Relaxed structures from a DFT study of the aqueous cleavage of the Hf-N bond of Hf(NH2)3-NHHf(NH2)3 (a cluster model of a nitrogen-rich nitride of Hf) by OH⁻; 3 further explicit waters, hydrolysis

They can include metastable forms and fragments. Learned potentials proposed many of the starting structures.

The products' complex (20 H, 2 Hf, 7 N and 4 O atoms, charge -1, singlet), relaxed in B3LYP-D4 in a continuum of water:
33
pbc="F F F"
N -0.802 1.039 -2.426
Hf -0.795 2.758 -1.08
N 1.224 3.259 -1.496
N -0.541 2.825 1.098
N -2.702 1.504 -0.307
Hf 0.022 -1.39 1.154
N -0.094 -3.626 0.181
N 0.875 -1.006 -1.032
N 2.426 -2.233 1.409
O -1.739 4.248 -1.753
O -1.779 -1.039 0.714
O -0.202 -2.276 3.015
O 0.779 0.428 1.635
H -1.626 0.46 -2.6
H -0.282 1.077 -3.305
H 1.57 4.122 -1.917
H 2.037 2.677 -1.288
H 0.307 1.295 1.446
H -0.616 -4.252 0.799
H -3.226 1.979 0.432
H 0.809 -4.077 0.012
H -0.589 -3.629 -0.715
H 0.293 -0.277 -1.513
H 1.83 -0.638 -1.003
H 2.922 -1.638 2.078
H 2.486 -3.186 1.776
H 2.983 -2.221 0.55
H -1.341 2.772 1.733
H -2.403 0.581 0.075
H 0.089 3.528 1.491
H 0.553 -2.559 3.548
H -3.373 1.313 -1.055
H 0.904 -1.816 -1.657

The reactants' complex (20 H, 2 Hf, 7 N and 4 O atoms, charge -1, singlet), relaxed in B3LYP-D4 in a continuum of water:
33
pbc="F F F"
N -0.174 -1.204 3.091
Hf 1.567 -0.911 1.26
N 2.797 -1.064 3.003
N 1.236 1.407 1.725
N -0.372 -0.38 0.088
Hf -0.248 1.024 -1.756
N -1.389 -0.949 -2.866
N -2.558 1.393 -1.059
N -0.756 1.883 -3.651
O 1.187 -2.923 0.831
O 2.921 -0.579 -0.027
O 0.317 2.563 -0.794
O 1.512 0.088 -2.296
H -0.401 -0.334 3.579
H -1.061 -1.575 2.743
H 3.808 -0.927 3.01
H 0.456 -3.376 1.272
H 2.104 1.854 2.028
H 0.915 1.9 0.865
H -1.028 0.05 0.746
H -1.204 -1.837 -2.394
H -2.406 -0.879 -2.953
H -3.196 0.621 -1.271
H -2.645 1.567 -0.054
H -0.684 2.874 -3.887
H -1.193 1.416 -4.447
H -1.032 -1.055 -3.819
H 2.5 -1.164 3.975
H 2.083 -0.17 -1.527
H 0.548 1.599 2.457
H 0.148 -1.856 3.81
H -0.812 -1.273 -0.151
H -2.939 2.217 -1.53

The reactants' complex (20 H, 2 Hf, 7 N and 4 O atoms, charge -1, singlet), relaxed in B3LYP-D4 in a continuum of water:
33
pbc="F F F"
N -0.33 -1.74 2.793
Hf 1.427 -1.199 1.05
N 2.528 -2.422 2.417
N 1.641 0.693 2.561
N -0.255 0.197 0.249
Hf -0.44 0.324 -2.067
N -0.832 2.775 -1.558
N -2.785 0.317 -1.423
N -0.98 1.083 -3.993
O 0.561 -2.671 -0.114
O 2.864 -0.538 -0.008
O -0.509 -1.545 -2.418
O 1.575 0.778 -2.08
H -1.263 -1.375 2.587
H -0.432 -2.756 2.865
H 2.181 -2.916 3.24
H 0.166 -2.34 -0.961
H 2.451 0.58 3.175
H 1.785 1.569 2.052
H -0.134 1.141 0.626
H -0.222 3.342 -2.152
H -1.786 3.092 -1.747
H -3.388 0.257 -2.248
H -3.018 -0.487 -0.835
H -1.162 0.508 -4.818
H -1.161 2.052 -4.258
H -0.626 3.049 -0.595
H 3.539 -2.565 2.386
H 2.101 0.33 -1.369
H 0.835 0.847 3.172
H -0.095 -1.413 3.733
H -1.146 -0.113 0.644
H -3.089 1.147 -0.906
